Cs$_{2}$LiO$_{4}$Ta [#36]; HSE06; cell volume per atom 21 A^3/atom
Mg$_{6}$S$_{8}$Sn [#225]; HSE06; heat of formation -1.4 eV atom⁻¹
Nb$_{2}$CH [#156]; PBEsol; bulk resistivity at room temperature 10 μΩ-cm
AsB$_{2}$Hf$_{2}$ [#166]; vdW-DF3-opt2; cell volume per atom 13 A^3/atom